compound & case & theory & remark & result \\
\hline
bilayer of α-In2Se3-type Ga2S3 (fourfold side down) with its upper layer shifted 5/12 of the cell's long diagonal from AbBcA AcCbA stacking & sites lettered from the bottom, anions in capitals, AbBcA BaAcB is at 1/3 & r2SCAN+rVV10 & not checked against measurements & energy relative to AbBcA BaAcB stacking 7.79 meV per unit cell; van der Waals gap (distance between facing atomic planes) 3.216 Å; dipole potential step (upper vacuum relative to lower vacuum) -3136.6 mV \\
bilayer of α-In2Se3-type In2S3 (fourfold side down) with its upper layer shifted 5/12 of the cell's long diagonal from AbBcA AcCbA stacking & sites lettered from the bottom, anions in capitals, AbBcA BaAcB is at 1/3 & r2SCAN+rVV10 & not checked against measurements; rough, as the gap is nearly or fully closed; a layer's own planes slip at some shifts, so it may keep its form only by symmetry & energy relative to AbBcA BaAcB stacking 10.26 meV per unit cell; van der Waals gap (distance between facing atomic planes) 3.060 Å; dipole potential step (upper vacuum relative to lower vacuum) -3169.6 mV \\
bilayer of α-In2Se3 (fourfold side down) in AbBcA AcCbA stacking & atomic planes listed from the bottom, A/B/C for anions and a/b/c for cations & rev-vdW-DF2 & not checked against measurements; rough, as the gap is nearly or fully closed; a layer's own planes slip at some shifts, so it may keep its form only by symmetry; sensitive to the choice of valence shells & energy relative to AbBcA BaAcB stacking 100.91 meV per unit cell; van der Waals gap (distance between facing atomic planes) 3.785 Å \\